With PBEsol, we obtain for rhombohedral La$_{2}$Sc$_{3}$In$_{2}$N$_{7}$ [No. 160] (at the lattice parameters of Y$_{2}$Sc$_{3}$In$_{2}$N$_{7}$) a lowest optical phonon at the zone centre (negative if imaginary) of 51.61 cm⁻¹. With PBEsol, we obtain for rhombohedral TlGaPAs [No. 160] (remark: without LO-TO splitting) a top optical phonon of 342 cm-1.